DFT results

NdNi₄Si (Cmmm, orthorhombic) | GGA-PBEsol | magnetic moment per atom: 0.51 μB/atom